r²SCAN+rVV10 run on Y8Ge3BiTe4 (space group R-3m, No. 166) finished: width of the hyperbolic region = 0.00 eV, mean interband ε″ (800–2500 nm) = 4.5
DFT (r2SCAN) run on HfPd2Zn2 (space group C2/c, No. 15) finished: Bader volume averaged over Hf sites = 13.3 Å^3, Bader volume averaged over Pd sites = 18.4 Å^3, Bader volume averaged over Zn sites = 13.7 Å^3
DFT (r2SCAN) run on LaYIrGa (space group Amm2, No. 38) finished: unscreened Drude plasma energy = 3.63 eV, smallest eigenvalue of the unscreened plasma frequency tensor = 2.55 eV, lowest volume plasmon energy Ep = 12.87 eV, plasmonic FOM (−Re ε/Im ε) at 633 nm = 0.08, solar absorptivity of the opaque material = 43 %, visible transmittance T_vis at a film thickness of 10 nm = 27 %
r²SCAN+rVV10 run on C10H9Cl2HgN3 (space group P-1, No. 2) finished: conduction-band effective mass at 14° from [011] = 1.3 m_0, conduction-band effective mass at 7° from [01−1] = 1.5 m_0, electron mass in a direction 10° away from the perpendicular to the b–c plane = 1.9 m_0
DFT (r2SCAN) run on Ti8C3N3S2 (space group P-3m1) finished: plasma frequency = 2.73 eV, RMS Fermi velocity = 3.26 ×10⁵ m/s, interconnect figure of merit ρλ = 23.8 ×10⁻¹⁶ Ω m², plasma frequency along the direction where it is lowest = 2.32 eV, Drude plasma energy (maximum over directions) = 2.91 eV, ρλ product along the best axis = 21.2 ×10⁻¹⁶ Ω m²
DFT (r2SCAN) run on LaNiAl9 (space group P63/mmc, No. 194) finished: bulk modulus = 87 GPa
DFT (r2SCAN) run on Ca3Pt3Ge (space group C2/m, No. 12) finished: color coordinate L* = 75, CIE 1976 a* coordinate = 1, b* value = 5, chroma C* = 5
r²SCAN+rVV10 run on K4NaAuP2 (space group P63/mmc) finished: Bader volume averaged over K sites = 24.3 Å^3, Bader volume averaged over Na sites = 12.6 Å^3, Bader volume averaged over Au sites = 39.1 Å^3, Bader volume averaged over P sites = 46.0 Å^3
DFT (r2SCAN) run on Fe2IrAl (space group F-43m) finished: Bader volume averaged over Fe sites = 11.4 Å^3, Bader volume averaged over Ir sites = 23.3 Å^3, Bader volume averaged over Al sites = 5.1 Å^3
hybrid DFT (HSE06) run on C10H18O4S2 (space group P21/c, No. 14) finished: calculated E_gap = 5.91 eV
DFT (r2SCAN) run on Ta3GaB2 (space group P63/mmc, No. 194) finished: number of 5d electrons per tantalum atom in filled states = 3.9, occupied Ta 5d band center relative to the Fermi level = -3.01 eV, number of 4s electrons per gallium atom in filled states = 1.2, occupied Ga 4s band center relative to the Fermi level = -6.29 eV, number of 4p electrons per gallium atom in filled states = 2.2, occupied Ga 4p band center relative to the Fermi level = -2.79 eV
DFT (r2SCAN) run on Sc6RhSn2 (space group P-62m, No. 189) finished: shear elastic modulus = 34.2 GPa, Young's modulus of elasticity = 89.6 GPa, Poisson's ratio (μ) = 0.31, mass density = 5.02 g/cm³, bulk modulus −V(∂P/∂V) = 78.1 GPa, Ranganathan–Ostoja-Starzewski anisotropy index = 1.1
DFT (r2SCAN) run on La5AgZn2 (space group Ibam) finished: net spin moment = 0.00 μ_B/atom
r²SCAN+rVV10 run on BiInSe3 (space group Pnma, No. 62) finished: C11 = 51.2 GPa, C12 = 25.8 GPa, C13 = 28.0 GPa, C22 = 74.2 GPa, C23 = 19.5 GPa, C33 = 50.5 GPa
r²SCAN+U run on Ce2Br5Cl (space group Pm) finished: energy above the convex hull = 4 meV atom⁻¹, mass density = 4.87 g/cm³
DFT (r2SCAN) run on Rb2PuSi3O9 (space group P63/m, No. 176) finished: electron effective mass along c = 5.2 m_0
DFT (r2SCAN) run on Hf3FeRh2GaAl2 (space group Imm2, No. 44) finished: N(EF) = 0.39 per eV per atom
r²SCAN+rVV10 run on Sc2ZrTe4 (space group C2/m, No. 12) finished: ΔHf = -1.31 eV per atom
r²SCAN+rVV10 run on CdSe (cadmium selenide) (space group P42/mnm, No. 136) finished: m* of holes parallel to the (001) plane = 1.3 m_0, c-axis hole mass mh,c = 1.2 m_0 [experiment: CdSe (P63mc): hole mass 1.1 m_e (along c); CdSe (hexagonal, P63mc): hole mass 0.45 m_e (in the basal plane, 298 K)]
DFT (r2SCAN) run on YHSe (space group P-6m2) finished: Bader volume averaged over Y sites = 14.1 Å^3, Bader volume averaged over H sites = 7.8 Å^3, Bader volume averaged over Se sites = 28.1 Å^3
DFT (r2SCAN) run on La2TiPdAs2O2 (space group P-4m2) finished: C11 = 167 GPa, C12 = 61.8 GPa, C13 = 61.0 GPa, C33 = 105 GPa, C44 = 32.9 GPa, C66 = 59.7 GPa
r²SCAN+rVV10 run on NdYI6 (space group C2, No. 5) finished: in-plane electron effective mass = 0.79 m_0, density of states effective mass for electrons = 1.1 m_0, Nc at room temperature = 3e+19 per cm³, energy distance from the lowest conduction band to the next = 0.20 eV, valence-band hole effective mass = 1.3 m_0, in-plane hole effective mass = 2.7 m_0
r²SCAN+U run on Fe2PaF11 (space group Ibam, No. 72) finished: magnitude of ms(Fe) with SOC = 4.08 μB
r²SCAN+rVV10 run on Sr3Pt4Sb4 (space group Immm) finished: plasma frequency = 3.53 eV, RMS Fermi velocity = 4.94 ×10⁵ m/s, interconnect figure of merit ρλ = 21.0 ×10⁻¹⁶ Ω m², plasma frequency along the direction where it is lowest = 2.85 eV, Drude plasma energy (maximum over directions) = 4.11 eV, ρλ product along the best axis = 16.9 ×10⁻¹⁶ Ω m²